Computed values

monoclinic ordered TiPtS1.5Se2.5 (Pm), neutral Vac_S (site 2 of 3), 24-atom supercell, referenced to the pure elements by rVV10 => E_form 1.85 eV
tetragonal vanadium monoboride (I41/amd), (110)-oriented surface, 4.2 Å slab by PBEsol => surface formation energy 3.74 J/m^2
orthorhombic In2IrSr (Cmcm), K_Sr, 1 of 8 replaced by HSE06 (remark: doubtful: it includes the strain energy of another functional's geometry) => substitutional energy 1.83 eV
tetragonal Rh4YSi2 (P42/mnm), Sb_Si, 1 of 8 replaced by HISS => electronic density of states near the Fermi level (within about 0.4 eV) 0.398 states/eV per atom
trigonal Ga2Hf8C3N3 (P-3m1) by r2SCAN+D3(BJ)-ATM => electronic density of states near the Fermi level (within about 0.4 eV) 0.224 states/eV per atom
tetragonal Rh4ZrLa2Sb3 (P-4m2), neutral Zr_Rh (site 3 of 3), supercell of 30 atoms by HSE06 => electronic density of states near the Fermi level (within about 0.4 eV) 0.581 states/eV per atom
monoclinic MnAgBr3 (C2/m), (010)-oriented surface, 12.2 Å slab by HSE06 => mean nearest-neighbour (NN) spacing 2.582 Å, slab thickness between the outermost nuclei 11.12 Å, shortest interatomic contact 2.477 Å
Ge6SnSe8 (R-3), sheet, 2 layers by LDA => ionization potential (IP) 5.48 eV
Al4Pt4Ba, (101) film, thickness t ≈ 8 Å (ordered-cell indices), Zn substitution at the outermost Al sites by r2SCAN (remark: doubtful) => electronic density of states near the Fermi level (within about 0.2 eV) 0.483 states/eV per atom
monoclinic Ga7Cu5Sc (Cm), Zn_Ga (next to 4 Cu, 9 Ga and 1 Sc), 1 of 14 replaced by PBEsol => substitutional energy 0.00 eV
rhombohedral TlKI2 (R-3m), (11-20)-oriented surface, 9.8 Å slab by HSE06 => conduction band minimum below the vacuum level 1.97 eV
triclinic ZnSnO2 (P-1), neutral Sn_i, 32-atom supercell, referenced to the pure elements by HSE06 => E_form 1.85 eV
La2Cr2CSi2 (I4/mmm) by SevenNet-0 (machine-learned potential) => lowest zone-center optical phonon frequency (negative if imaginary) -211.2 1/cm
rhombohedral SnIn2NiO6 (R3), neutral In_i, supercell of 40 atoms by r2SCAN (remark: doubtful: the moment doesn't fit the electron count, so bands are partly filled on this k-mesh) => total spin moment m_s of the cell 6.555 Bohr magnetons, highest spin magnetic moment among all atomic sites 1.631 Bohr magnetons
Fe4YGe2, (100) film, ca. 7 Å thick, outermost germanium exchanged for silicon by r2SCAN => electronic density of states near the Fermi level (within about 0.2 eV) 0.798 states/eV per atom, DOS spin polarization near E_F -31.19 %, highest spin magnetic moment among all atomic sites 2.658 Bohr magnetons
W2Mo13 (P-1) by PBEsol => V/N 15.4 Å³/atom
tetragonal CuTi3 (P4/mmm), (110)-oriented surface, 8.1 Å slab by r2SCAN => electronic density of states near the Fermi level (within about 0.2 eV) 1.317 states/eV per atom
hexagonal Cr2Mo3N5 (P-6m2), neutral Vac_N (next to 6 Cr), supercell of 40 atoms by MS-PBEl => electronic density of states near the Fermi level (within about 0.4 eV) 0.594 states/eV per atom
SnSi (P21) by HSE06+BSE => median optical excitation energy 2.299 eV
W3VS7Se (P3m1) by r2SCAN+D3(BJ) => electronic density of states near the Fermi level (within about 0.4 eV) 0.120 states/eV per atom, DOS spin polarization near E_F -44.51 %, highest spin magnetic moment among all atomic sites 0.928 Bohr magnetons
tetragonal RuNiLaGe2 (I-4m2) by SOGGA => calculated E_g 0.00 eV
Se2S (P1) by HSE06+D3(BJ) => calculated largest E_g near the Fermi energy 2.092 eV, calculated highest occupied to lowest unoccupied eigenvalue gap 2.092 eV
trigonal NiLi2O2 (P-3m1), (0001)-oriented surface, 9.9 Å slab by PBEsol+DMFT => long-time d-shell moment in the paramagnet (maximum over sites) 1.890 Bohr magnetons, largest instantaneous d-electron local moment 1.918 Bohr magnetons
hexagonal PtRu (P-6m2) by LDA => electronic density of states near the Fermi level (within about 0.2 eV) 1.392 states/eV per atom, Fermi velocity averaged over the Fermi surface 3.569 10⁵ m/s
monoclinic ordered Sn0.5Ge0.5Bi2Te4 (Cm) by LDA (remark: doubtful: it includes the strain energy of another functional's geometry) => formation energy -0.17 eV per atom
monoclinic Bi3Ac2Li4Rb2Sb (Cm) by PBEsol => bulk modulus K 23 GPa
rhombohedral PtCo3Sc2 (R-3m), neutral Pt_Co, supercell of 24 atoms by PBEsol+DMFT => long-time d-shell moment in the paramagnet (maximum over sites) 0.348 Bohr magnetons, largest instantaneous d-electron local moment 1.479 Bohr magnetons
Co2Ni (I41/amd), (001) surface, 10.3 Å film by HSE06 (remark: doubtful) => DOS spin polarization near E_F -9.03 %
monoclinic Ti2UO6 (C2/m), (010)-oriented surface, 5.6 Å slab by EV93 => highest spin magnetic moment among all atomic sites 2.022 Bohr magnetons
orthorhombic Ga2GeO5 (Pnnm), W_Ge, 1 of 4 replaced by optPBE-vdW (remark: doubtful: the moment doesn't fit the electron count, so bands are partly filled on this k-mesh) => total spin moment m_s of the cell 1.887 Bohr magnetons, highest spin magnetic moment among all atomic sites 1.322 Bohr magnetons
Tl4Br3At (Cmmm) by SCAN+rVV10 => calculated largest E_g near the Fermi energy 2.106 eV, calculated highest occupied to lowest unoccupied eigenvalue gap 2.106 eV
ferroelectric lithium metaniobate (R3c), Pt_Li, 1 of 14 replaced by optB86b-vdW (remark: doubtful: it includes the strain energy of another functional's geometry) => substitutional energy 6.88 eV